cubic C7GeSi8 (F-43m, No. 216), P_{C} center (site 2 of 2), 1 in 28 / MACE-MPA-0 (machine-learned potential) / substitution energy: 0.99 eV
monoclinic Bi2IInS4 (C2/m, No. 12), Sb_{S} center (next to 1 Bi and 2 In), 1 in 24 / PBEsol / substitution energy: 2.35 eV
orthorhombic C4Si3Ti (Amm2, No. 38), vanadium replacing Ti, 1 in 6 / SevenNet-0 (machine-learned potential) / substitution energy: 1.12 eV
orthorhombic NbS8V2W (Imm2, No. 44), P_{S} center (site 2 of 4), 1 in 16 / LDA (remark: doubtful: it includes the strain energy of another functional's geometry) / substitution energy: 1.39 eV
monoclinic ordered Ga0.6Al0.4P0.4As0.6 (Cm, No. 8), Pb_{Al} center (site 2 of 2), 1 in 6 / PBEsol+D3 (remark: doubtful: it includes the strain energy of another functional's geometry) / substitution energy: 2.16 eV
ZrMo2ReS8 (Pmm2), In substituting for Mo (site 2 of 2), 1 in 4 / r2SCAN+D3(BJ) / substitution energy: 3.02 eV
monoclinic ordered Ge0.6Si0.4 (C2/c, No. 15), In_{Ge} center (site 1 of 3), 1 in 18 / PBEsol / substitution energy: 1.01 eV
monoclinic MgSe5Sn4 (C2/m, No. 12), Ge_{Sn} center (site 2 of 2), 1 in 12 / PET-OMat-S (machine-learned potential) / substitution energy: 0.50 eV
orthorhombic AlLa2Pt4Si3 (C222, No. 21), Ge_{Si} center (4-fold site), 1 in 9 / HSE06 / substitution energy: 0.18 eV
cubic SnZr3 (Pm-3m, No. 221), In_{Sn} center, 1 in 8 / r2SCAN / substitution energy: 0.41 eV
cubic GaN2Ti7 (Fm-3m, No. 225), P_{N} center, 1 in 8 / r2SCAN / substitution energy: 3.68 eV
β-Ga2Se3 (Cc, No. 9), I_{Se} center (site 2 of 3), 1 in 30 / PBEsol (remark: doubtful) / substitution energy: 1.37 eV
Y2Cu3Zn4Al (P-4m2), Ga substituting for Al, 1 in 4 / r2SCAN+SOC (remark: doubtful: it includes the strain energy of another functional's geometry) / substitution energy: -0.05 eV
cubic C2N4Si (Pn-3m, No. 224), Au_{Si} center, 1 in 8 / rev-vdW-DF2 (remark: doubtful: it includes the strain energy of another functional's geometry) / substitution energy: 10.04 eV
Sc5Ti3N8 (R-3m), In substituting for Sc (site 3 of 3), 1 in 10 / r2SCAN+SOC (remark: doubtful: it includes the strain energy of another functional's geometry) / substitution energy: 5.64 eV
NbW2MoS8 (P1), Cr substituting for W (site 1 of 2), 1 in 6 / r2SCAN+D3(BJ) / substitution energy: 0.92 eV
3R-AgAlO2, Mo_{Al} center, 1 in 7 / PBEsol / substitution energy: 4.80 eV
L12 Pd3Ti, Co_{Pd} center, 1 in 24 / LDA (remark: doubtful: it includes the strain energy of another functional's geometry) / substitution energy: 0.46 eV
Ba4SrInGa5 (P-6m2), Si substituting for Ga (3-fold site), 1 in 20 / PBEsol / substitution energy: 0.17 eV
rhombohedral In3Te4 (R-3m, No. 166), Cd_{In} center (site 1 of 2), 1 in 12 / PET-OMAD-S (machine-learned potential) (remark: doubtful: it includes the strain energy of another functional's geometry) / substitution energy: 0.13 eV
trigonal ordered Hf0.6Zr0.4S0.2Se1.8 (P3m1, No. 156), Cl_{Se} center (site 1 of 9), 1 in 36 / optPBE-vdW (remark: doubtful: it includes the strain energy of another functional's geometry) / substitution energy: -0.79 eV
orthorhombic Mg3O8V2 (Cmce, No. 64), Ge_{Mg} center (site 1 of 2), 1 in 6 / r2SCAN (remark: doubtful: it includes the strain energy of another functional's geometry) / substitution energy: 5.06 eV
Rb3MgH5 (I4/mcm), K substituting for Rb (8-fold site), 1 in 12 / PBEsol / substitution energy: -0.01 eV
TiNb2N3 (P-6m2), P substituting for N (next to 6 Nb), 1 in 12 / MS-PBEl (remark: doubtful: it includes the strain energy of another functional's geometry) / substitution energy: 2.82 eV
tetragonal ClGa4La3 (I4/mcm, No. 140), F_{Cl} center, 1 in 4 / SevenNet-0 (machine-learned potential) / substitution energy: -1.64 eV
In2Ga3Sb5 (F222), Ge substituting for Sb (next to 4 In and 2 Sb), 1 in 15 / PBEsol / substitution energy: 0.23 eV
rhombohedral Al3VZr2 (R-3m, No. 166), Zn_{Al} center, 1 in 12 / PBEsol / substitution energy: 0.33 eV
Ge2STe (Pmc21), Ga substituting for Ge (next to 1 S), 1 in 16 / r2SCAN (remark: doubtful: it includes the strain energy of another functional's geometry) / substitution energy: -0.01 eV
Ge13Si3 (Cm), Mn substituting for Si (site 2 of 3), 1 in 12 / r2SCAN (remark: doubtful) / substitution energy: 1.21 eV
tetragonal AgGaPt2 (P4/mmm, No. 123), Si_{Ga} center, 1 in 8 / r2SCAN+SOC / substitution energy: 0.11 eV
tetragonal YC2 (I4/mmm), Nb substituting for Y, 1 in 8 / PBEsol / substitution energy: 2.26 eV
pyrite-type F2Pd, Sb_{Pd} center, 1 in 8 / r2SCAN+rVV10 (remark: doubtful: it includes the strain energy of another functional's geometry) / substitution energy: -2.94 eV